According to PBEsol, rhombohedral Lu₂Ni₃Ru (space group R3̄m) has a bulk elastic modulus of 159 GPa.

According to PBEsol, CdPb4S2Se3 (space group Imm2) (remark: without LO-TO splitting) has a highest-frequency Γ mode without LO–TO splitting of 231 1/cm.

At the HSE06 level, hexagonal Ni₆SbSn (space group P6̄m2) shows a ΔH_f of -0.16 eV per atom.

According to MACE-MPA-0 (machine-learned potential), La2Bi2O4SeS (space group Pm) has a bulk elastic modulus of 62 GPa.

According to HISS+SOC, monoclinic Cd₂O₄Si (space group C2/m) has a computed min. direct gap of 3.496 eV.

At the r2SCAN level, MgPd5 (space group P-62m) (remark: without LO-TO splitting) shows a highest-frequency Γ mode without LO–TO splitting of 253 1/cm.

According to PBEsol, monoclinic Se₄SnY₂ (space group C2/m) has a cell volume per atom of 28.7 Å^3/atom.

At the HISS level, trigonal Co₂CuNb₃ (space group P3̄m1) (-2% uniaxial deformation along [112̄0]) shows a cell volume per atom of 13.8 Å^3/atom.

According to LDA, orthorhombic ordered Ga₀.₈In₀.₂Sb (space group Imm2) has a minimum optical phonon frequency ω_min at the Γ point (imaginary modes negative) of 40.37 1/cm.

According to HSE06+D3, rhombohedral BrH₃S (space group R3m) has a computed min. direct gap of 5.740 eV.

At the vdW-DF2 level, orthorhombic RhSr₂Zn (space group Amm2) shows a computed E_gap of 0.00 eV.

According to PBEsol, tetragonal CaPPt (space group I4₁md) has a minimum optical phonon frequency ω_min at the Γ point (imaginary modes negative) of 87.30 1/cm, a phonon-limited basal-plane resistivity at room temperature of 31.05 μΩ cm, a phonon-induced electrical resistivity in the c direction at room temperature of 32.63 μΩ cm, a total EPC strength λ of 0.434 and a conduction-electron mean free path at room temperature of 6.350 nm.

At the PBEsol level, rhombohedral ordered In₀.₆Al₀.₄P₀.₄Sb₀.₆ (space group R3m) shows a G_H of 26.44 GPa, a modulus of elasticity (Hill average) of 68.31 GPa, an elastic modulus C11 of 94.12 GPa, an elastic modulus C12 of 38.03 GPa, an elastic modulus C13 of 31.02 GPa and an elastic modulus C33 of 103.8 GPa.

According to PBEsol, L12 AuAg3 (space group Pm-3m) has a ΔH_f of -0.04 eV per atom.

According to OFR2, L21 Fe₂GaMn (space group Fm3̄m) (remark: not the ground state) has a density of states N(E) averaged over approximately E_F ± 0.2 eV of 0.356 states/eV per atom, a mean Fermi speed of 1.758 10⁵ m/s, a near-E_F spin polarization of 73.89 % and a largest local spin magnetic moment μ_spin of 2.360 μ_B.

At the PBEsol level, HP-Bi₂O₃ (space group P31c) ((101̄0) biaxial strain, ε = -0.8%) shows a computed min. direct gap of 1.532 eV. Experimentally, unstrained Bi2O3 (β, tetragonal, P-421c) has a band gap of 2.58 eV.